Q: What does r2SCAN give for YFe$_2$SiP (space group No. 107)?
A: The d ln M/d ln V is 2.36 and the bulk modulus of elasticity is 117 GPa.

Task: estimate the r2SCAN result for Ca$_2$PtScO$_6$ (space group No. 14).
Answer: d ln M/d ln V 0.11 and bulk modulus of elasticity 168 GPa

Task: estimate the r2SCAN result for Sc3Al4 (space group Immm).
Answer: d ln M/d ln V 0.29 and bulk modulus of elasticity 81.3 GPa

Task: estimate the r2SCAN result for ZrWCr (space group No. 74).
Answer: d ln M/d ln V 5.13 and bulk modulus of elasticity 152 GPa

Q: What does r²SCAN+rVV10 give for Ba$_3$FeS$_5$ (space group No. 62)?
A: The d ln M/d ln V is 0.19 and the bulk modulus of elasticity is 45.9 GPa.

Task: estimate the r2SCAN result for CaPd$_2$F$_{11}$ (space group No. 140).
Answer: d ln M/d ln V 0.01 and bulk modulus of elasticity 57.9 GPa

Q: What does r2SCAN give for V$_2$Ru$_3$Ga (space group No. 123)?
A: The d ln M/d ln V is 8.07 and the bulk modulus of elasticity is 248 GPa.

Q: What does r2SCAN give for FeV$_4$S$_8$ (space group No. 194)?
A: The d ln M/d ln V is 2.59 and the bulk modulus of elasticity is 58.0 GPa.

Q: What does r2SCAN give for CrNi$_9$In$_2$ (space group No. 123)?
A: The d ln M/d ln V is 2.54 and the bulk modulus of elasticity is 179 GPa.

Task: estimate the r2SCAN result for Sc3Mn4Ge4 (space group Immm).
Answer: d ln M/d ln V 0.78 and bulk modulus of elasticity 91.2 GPa

Task: estimate the r2SCAN result for La$_3$YSn$_2$ (space group No. 72).
Answer: d ln M/d ln V 0.67 and bulk modulus of elasticity 47.0 GPa

Task: estimate the r²SCAN+U result for Cr$_2$P$_3$O$_{10}$ (space group No. 11).
Answer: d ln M/d ln V 0.08 and bulk modulus of elasticity 108 GPa

Task: estimate the r2SCAN result for Sc$_9$MgZr$_2$ (space group No. 123).
Answer: d ln M/d ln V 1.80 and bulk modulus of elasticity 57.0 GPa

Q: What does r2SCAN give for Y$_2$Ni$_3$RhGe$_4$ (space group No. 115)?
A: The d ln M/d ln V is 4.25 and the bulk modulus of elasticity is 137 GPa.

Task: estimate the r2SCAN result for V$_3$PdAu (space group No. 107).
Answer: d ln M/d ln V 4.33 and bulk modulus of elasticity 154 GPa

Q: What does r2SCAN give for Sc4CoRu (space group I422)?
A: The d ln M/d ln V is 9.13 and the bulk modulus of elasticity is 88.2 GPa.